Calculated properties

formula  symmetry  method  result
Mg2CoNpO6  R3  r2SCAN+U  magnetic moment per atom 0.4 Bohr magnetons per atom
BiTiZr  Cmcm  DFT-r2SCAN  Zr 4d partial density of states at the Fermi level per eV per Zr atom 0.67; Ti 3d partial density of states at the Fermi level per eV per Ti atom 0.67; Bi 6s partial density of states at the Fermi level per eV per Bi atom 0.017; Bi 6p partial density of states at the Fermi level per eV per Bi atom 0.090
RhCs2OCl5  Cmcm  r2SCAN+rVV10  Cs 5p orbital occupancy per atom 6.0; DOS-weighted average of E − E_VBM over occupied Cs 5p states -6.00 eV; Rh 4d orbital occupancy per atom 7.1; DOS-weighted average of E − E_VBM over occupied Rh 4d states -3.13 eV; O 2p orbital occupancy per atom 4.4; DOS-weighted average of E − E_VBM over occupied O 2p states -3.21 eV
Ga6Ba5  P6_3/mcm  DFT-r2SCAN  Ba 5d partial density of states at the Fermi level per eV per Ba atom 0.11; Ga 4s partial density of states at the Fermi level per eV per Ga atom 0.007; Ga 4p partial density of states at the Fermi level per eV per Ga atom 0.027
Sc2Zr5In  Amm2  DFT-r2SCAN  ΔE_f -0.1 eV/atom
GaZn6Ru2  C2/m  DFT-r2SCAN  elastic modulus c44 101 GPa; elastic modulus c55 65.1 GPa; elastic modulus c66 69.0 GPa; elastic modulus c15 4.2 GPa; elastic modulus c25 -5.5 GPa; elastic modulus c35 -3.1 GPa
Bi2MgSrBa  Cmc2_1  r2SCAN+rVV10 shifted to the HSE06 gap  calculated absorption onset relative to the band gap 0.18 eV; optical absorption edge at 10 μm⁻¹ (direct transitions only) 1.88 eV; direct optical absorption coefficient α at λ = 589 nm 20 per μm; ideal PCE at 0.5 μm absorber thickness (direct transitions only) 22.8 %
AgTlRbBr6  C2  r2SCAN+rVV10 shifted to the HSE06 gap  refractive index extrapolated to infinite wavelength 2.12; electronic dielectric constant 4.49; RI at 589 nm 2.55; zero-frequency electronic birefringence Δn(0) 0.349; Δn(589 nm) 1.030; optical absorption edge at 1 μm⁻¹ (direct transitions only) 1.30 eV